When cubic Rh₂Au₂O₇ (Fd-3m, no. 227) is calculated with r²SCAN, the density is 9.39 g/cm³, the cohesive energy is 3.79 eV/atom and the states at Fermi level is 0.729 per eV per atom. We ran r2SCAN+rVV10 on hexagonal Bi₂PbS₄ (P-6, no. 174) and found that its density is 7.02 g/cm³, its energy above competing phases is 20 meV/atom and its cohesive energy is 3.41 eV/atom. Measurements on Bi2PbS4 (galenobismutite, Pnma) find a density of 7.195 g/cm³ (calculated from unit cell, X-ray cell). When VO(AsO4) (P4/n) is calculated with r2SCAN+rVV10, the density is 4.17 g/cm³, the energy above competing phases is 7 meV/atom and the cohesive energy is 5.08 eV/atom. When trigonal ScMgNaGe₂Se₆ (P312, no. 149) is calculated with r2SCAN+rVV10, the density is 4.24 g/cm³, the energy above competing phases is 16 meV/atom and the cohesive energy is 3.92 eV/atom.